Computed values

| Formula | Symmetry | Case | Method | Remark | Result | lab value |
|---|---|---|---|---|---|---|
| InGa₂P₃ | P3m1, No. 156 | - | r2SCAN meta-GGA | - | calculated widest gap in the density of states around E_F 1.486 eV; calculated energy of the lowest unoccupied state relative to the highest occupied state 1.486 eV | - |
| Tl₃AsSeS₂ | Cm, No. 8 | - | DFT (PBEsol) | - | mean atomic volume 26.3 Å³/atom | - |
| L11 PtAg | R3̄m, No. 166 | (112̄0)-oriented surface, slab thickness = 5.6 Å | DFT (PBEsol) | doubtful | near-Fermi-level density of states (DOS, window half-width ≈ 0.2 eV) 0.609 states/eV per atom | - |
| Sb₂SeTe₂ | R3m, No. 160 | 2D sheet, 3-layer slab | PBE+D3(BJ) | - | cleavage energy E_cl 0.59 J m-2 | - |
| CrGeTe₂ | Pnnm, No. 58 | (001)-oriented surface, slab thickness = 8.1 Å | DFT-LDA | - | calculated energy band gap 0.00 eV | - |
| AuGaTe₂ | R3m, No. 160 | - | DFT (PBE) | - | mean atomic volume 31.9 Å³/atom | - |
| CrF2 | P21/c | (001) surface, 4.7 Å film | r2SCAN meta-GGA | doubtful: it includes the strain energy of another functional's geometry | surface energy 0.95 J m-2 | - |
| BaPbTiSnO₆ | F4̄3m, No. 216 | - | DFT-LDA | doubtful | directionally averaged hole effective mass (harmonic mean) 1.617 m_0 | - |
| Ga2NAs | R3m | (11-20) surface, 7.3 Å film | PET-MAD-S 1.6 (machine-learned potential) | - | surface energy 0.26 J m-2 | - |
| SnGeSiN4 | P21/m | neutral Si-on-Ge antisite, 28-atom cell, from the pure elements | DFT-LDA | - | formation enthalpy -2.45 eV | - |
| LaAlO3 | C2/m | - | DFT (PBEsol) | - | average electronic part of the relative permittivity 3.756; long-wavelength index of refraction (isotropic average) 1.938 | LaAlO3 (phase not stated): electronic permittivity = 4, refractive index = 4.98 (at 299792 nm, at 1 THz) |
| TiWGe₂Si₂ | F222, No. 22 | - | DFT (PBEsol) | - | E_f -0.35 eV/atom | - |
| WC-type NbN | P-6m2 | neutral Nb vacancy, 36-atom cell | DFT (PBEsol) | - | mean outward NN displacement Δr around the defect 0.113 Å; maximum atomic displacement in the host lattice 0.160 Å | - |
| ordered In₀.₅Ga₀.₂₅Al₀.₂₅N | R3m, No. 160 | (112̄0)-oriented surface, slab thickness = 6.7 Å | SCAN | - | ionisation energy 5.56 eV | - |
| SrMg₂FeH₈ | P3̄m1, No. 164 | neutral lithium interstitial defect (Liᵢ), 36 atoms/cell | DFT-LDA | doubtful | total spin moment per cell 0.001 Bohr magnetons; max. atomic spin moment m_s 0.000 Bohr magnetons | - |
| NiZnSn₂ | P3̄m1, No. 164 | (101̄0)-oriented surface, slab thickness = 3.6 Å | DFT (PBEsol) | - | work function 4.31 eV | - |